We ran DFT-PBE on the (11-20) wurtzite BeTe surface (space group P63mc, No. 186) (film thickness 12.0 Å) and found that its valence band maximum below the vacuum level is 5.34 eV.

We ran DFT (LDA) on the (100) CGe2Si3 surface (space group I-4m2, No. 119) (film thickness 3.6 Å) and found that its valence band maximum below the vacuum level is 4.45 eV.

We ran PBE+D3(BJ) on the (11-20) AsGa2N surface (space group P3m1, No. 156) (film thickness 3.6 Å) and found that its valence band maximum below the vacuum level is 5.16 eV.

We ran r2SCAN+D3(BJ) on an isolated sheet of GaInSe2 (space group P3m1, No. 156) (1L) (remark: doubtful) and found that its valence band maximum below the vacuum level is 6.12 eV.

When the (010) PdSi2Ti surface (space group Pmc21, No. 26) (film thickness 4.8 Å) is calculated with DFT-r2SCAN, the valence band maximum below the vacuum level is 4.74 eV.

We ran PBE0@PBE on the (0001) Ba3GaN3 surface (space group P63/m, No. 176) (film thickness 5.7 Å) and found that its valence band maximum below the vacuum level is 3.75 eV.

When the (010) surface of AlB3N3P (space group Cm) (4.2 Å film) is calculated with DFT-PBEsol, the valence band maximum below the vacuum level is 5.34 eV.

We ran DFT-r2SCAN on the (010) surface of SnMgO2 (space group P21/m) (3.5 Å film) and found that its valence band maximum below the vacuum level is 4.90 eV.

We ran HSE06@PBE on the (11-20) surface of YAlO3 (space group R-3c) (10.6 Å film) and found that its valence band maximum below the vacuum level is 7.74 eV.

When an isolated sheet of Ge3O9Sb2 (space group P63/m, No. 176) (thickness of 2 layers) is calculated with HSE06@PBE, the valence band maximum below the vacuum level is 6.53 eV.

When the (001) scheelite-type O4PbW surface (film thickness 9.0 Å) is calculated with rev-vdW-DF2, the valence band maximum below the vacuum level is 7.21 eV.

We ran DFT-PBE on the (100) surface of SiGe (space group Imm2) (7.9 Å film, hydrogen-capped) and found that its valence band maximum below the vacuum level is 4.58 eV.

When an isolated sheet of S2SeTeZr2 is calculated with DFT-HSE06, the valence band maximum below the vacuum level is 5.31 eV.

When the (010) Al2As2GaP surface (space group Imm2, No. 44) (film thickness 18.0 Å) is calculated with PBE+SOC, the valence band maximum below the vacuum level is 5.22 eV.

We ran r2SCAN+rVV10 on an isolated sheet of Ge2Sb4SeTe7 (space group Cm, No. 8) (1L) (remark: doubtful) and found that its valence band maximum below the vacuum level is 5.16 eV.

When an isolated sheet of SSe3W2 (space group Cm, No. 8) (thickness of 2 layers) is calculated with PBE+D3(BJ) (remark: doubtful), the valence band maximum below the vacuum level is 5.00 eV.